formula	space group	functional	result
CdSr<sub>2</sub>O<sub>2</sub>I<sub>2</sub>	P2<sub>1</sub>/c	r²SCAN+rVV10	principal component of the electric field gradient at the oxygen site 7.69 ×10²¹ V/m²; asymmetry parameter η of the O EFG tensor 0.07; O NQCC (absolute value) 4.76 MHz; highest nuclear quadrupole resonance frequency of oxygen 1.43 MHz; principal component of the electric field gradient at the iodine site -9.40 ×10²¹ V/m²; asymmetry parameter η of the I EFG tensor 0.80
Pd<sub>2</sub>PbO<sub>4</sub>	I4<sub>1</sub>/a	r²SCAN	principal component of the electric field gradient at the lead site 18.2 ×10²¹ V/m²; asymmetry parameter η of the Pb EFG tensor 0.00; principal component of the electric field gradient at the oxygen site -3.37 ×10²¹ V/m²; asymmetry parameter η of the O EFG tensor 0.61; O NQCC (absolute value) 2.09 MHz; highest nuclear quadrupole resonance frequency of oxygen 0.588 MHz
RhMgCa	Imma	r²SCAN	principal component of the electric field gradient at the calcium site -0.15 ×10²¹ V/m²; asymmetry parameter η of the Ca EFG tensor 0.36; Ca NQCC (absolute value) 0.144 MHz; highest nuclear quadrupole resonance frequency of calcium 0.030 MHz; principal component of the electric field gradient at the magnesium site -2.58 ×10²¹ V/m²; asymmetry parameter η of the Mg EFG tensor 0.78
Co<sub>3</sub>(PO<sub>4</sub>)<sub>2</sub>·8H<sub>2</sub>O	C2/m	r²SCAN+U+rVV10	principal component of the electric field gradient at the phosphorus site 1.25 ×10²¹ V/m²; asymmetry parameter η of the P EFG tensor 0.66